When a shorted capacitor of wurtzite Al0.67Sc0.33N (0001) between Ti-ended TiN(111) electrodes (8 cation planes thick, ordered alloy with zigzag chains of the rarer cation, rock-salt TiN strained to fit the film, abrupt single-domain model, with Ru in place of the metal of the electrode's first plane at its top interface, at the bottom electrode) is calculated with PBEsol with a finer k-mesh on r2SCAN+rVV10 geometries (remark: the same calculation in r2SCAN+rVV10 missed its lab check; the electrode is strained by up to 5.6%; an electrode reconstructed; includes any change in the interface's bonding), the change in the electron barrier on polarization switching (pointing away from the electrode minus toward it) is -0.90 eV.